DFT results

At the HISS level, perovskite KZnF3 in Pm-3m (at 15 GPa) shows a calculated lowest direct band-gap energy E_dir of 10.52 eV.
At the HSE level, ordered Rb0.5K2.5P in No. 156 shows a calculated lowest direct band-gap energy E_dir of 0.864 eV.
According to revPBE0, Ga6BAs7 in R3m has a calculated lowest direct band-gap energy E_dir of 1.243 eV.
According to GGA-PBEsol, WSrBa2O6 in No. 225 (on the lattice of Ba2SrSeO6) has a calculated lowest direct band-gap energy E_dir of 3.002 eV.